{"compound": "LaFe₂Al", "space_group": "R3̄m", "method": "GGA-PBEsol", "longitudinal speed of sound in a polycrystal [km/s]": 4.714, "transverse speed of sound in a polycrystal [km/s]": 2.440, "elastic Debye temperature [K]": 306.8}